DFT results

| compound | system | method | remark | energy gain per atom on clustering of isolated adatoms (positive if clustering is favorable) [eV] | binding energy per atom relative to free atoms (positive = bound) [eV] |
|---|---|---|---|---|---|
| cluster of 3 Mn atoms on α-cristobalite SiO2(101) with 4.9 surface F per nm² | lowest-lying isomer found, unreacted with the support | rev-vdW-DF2 | the same calculation in r2SCAN+rVV10 missed its lab check | 0.91 | 1.04 |